DFT results

DFT (r2SCAN) run on cubic ZrTcSb [F-43m] finished: density = 7.99 g/cm³, energy above competing phases = 308 meV/atom, cohesive energy = 5.07 eV/atom, states at Fermi level = 1.54 per eV per atom
r2SCAN+rVV10 run on monoclinic KBiP2S6 [Pc] finished: density = 3.55 g/cm³, energy above competing phases = 22 meV/atom, cohesive energy = 3.52 eV/atom